Simulation summary

formula & symmetry & system & theory & result \\
\hline
(100) CdAs2 surface & Pna21, No. 33 & - & r2SCAN+rVV10 & E_vac − E_VBM 4.79 eV \\
(110) Ni2CuO4 surface & I41/amd, No. 141 & - & r2SCAN meta-GGA & surface energy γ 1.05 J/m² \\
alpha-Zn2BaAs2 & - & - & HSE06 hybrid DFT & calculated smallest valence-to-conduction band separation at the same k-point 0.78 eV \\
Mg8TlSb7F40 & P1, No. 1 & non-spin-polarized & r2SCAN meta-GGA & mass per unit volume 4.38 g/cm^3; cohesion energy 4.21 eV atom⁻¹ \\
Mg3V2O8 & Cmce & - & r2SCAN meta-GGA & volume 11.0 Å³ per atom \\
(221) Cu13Pd2 surface & P-1, No. 2 & - & r2SCAN meta-GGA & surface energy γ 1.54 J/m² \\
AlHf4C2N & P63/mmc, No. 194 & - & r2SCAN meta-GGA & mass per unit volume 11.36 g/cm^3; energy relative to competing phases 25 meV atom⁻¹; cohesion energy 7.30 eV atom⁻¹; density of states at the Fermi level 0.37 per eV per atom \\
Ti3ScN & Pm-3m, No. 221 & - & r2SCAN meta-GGA & net spin moment 0.00 Bohr magnetons per atom \\
PdY & Cmcm, No. 63 & - & r2SCAN+rVV10 & incompressibility 92 GPa \\
Ni3TiSc2 & Immm, No. 71 & - & r2SCAN meta-GGA & modulus of rigidity (G) 43 GPa; modulus of elasticity 116 GPa \\
SnMgAg2Te4 & I-4, No. 82 & - & an optimally tuned hybrid (PBE-based) & short-range HFX fraction α_SR (tuned) 32.3 %; mean-square spread of the Wannier orbital chosen for optimal tuning 3.14 Å² \\
TiTaMo & C2/m & (20-1) surface & r2SCAN meta-GGA & E_vac − E_F 4.60 eV \\
MoCu2O5 & C2/m, No. 12 & - & r2SCAN meta-GGA & mass per unit volume 4.72 g/cm^3; energy relative to competing phases 31 meV atom⁻¹; cohesion energy 4.85 eV atom⁻¹ \\
Ti2BaO5 & Cmce, No. 64 & - & HSE06 hybrid DFT & calculated smallest valence-to-conduction band separation at the same k-point 4.39 eV \\
LaRuGe & P4/nmm & - & r2SCAN meta-GGA & volume 22.2 Å³ per atom \\
YRbS2 & R-3m, No. 166 & phosphorus dopant on a sulfur site & r2SCAN+rVV10 & Huang-Rhys factor of the defect 21.3; width of the acceptor-related luminescence band at room temperature 0.42 eV \\